Computed values

* reaction MoI4* + SiCl3* → MoI3* + SiCl3I* on Si-terminated hexagonal MoSi2(10-11): rev-vdW-DF2 (remark: this method missed its lab check; the surface itself rearranges; close to its periodic image, so may depend on the cell's size; only an estimate, as no saddle converged; further bonds break past the saddle) activation energy relative to the separately adsorbed reactants 0.60 eV